Simulation summary

monolayer HgI2 stacked on monolayer antimonene / r²SCAN+rVV10 with HSE06 band edges (remark: this method failed a lab check: barrier for holes) / valence band step from the top layer to the bottom layer: 1.47 eV
MoSeTe on In2Se3-tet / r²SCAN+rVV10 with HSE06 band edges (remark: this method failed a lab check: barrier for holes) / valence band step from the top layer to the bottom layer: -0.471 eV
monolayer CH stacked on monolayer PtSe2 / r²SCAN+rVV10 with HSE06 band edges (remark: this method failed a lab check: barrier for holes) / valence band step from the top layer to the bottom layer: -0.416 eV
monolayer GeH stacked on monolayer MoS2 / r²SCAN+rVV10 with HSE06 band edges (remark: this method failed a lab check: barrier for holes) / valence band step from the top layer to the bottom layer: -1.14 eV
monolayer SnSe2 stacked on monolayer MoO3 / r²SCAN+rVV10 with HSE06 band edges (remark: unreliable, as it has next to no gap; this method failed a lab check: barrier for holes) / valence band step from the top layer to the bottom layer: -2.42 eV
monolayer BiOCl stacked on monolayer PtSeS / r²SCAN+rVV10 with HSE06 band edges (remark: this method failed a lab check: barrier for holes) / valence band step from the top layer to the bottom layer: 1.52 eV
monolayer Ca(OH)2 stacked on monolayer SnS2 / r²SCAN+rVV10 with HSE06 band edges (remark: this method failed a lab check: barrier for holes) / valence band step from the top layer to the bottom layer: -1.21 eV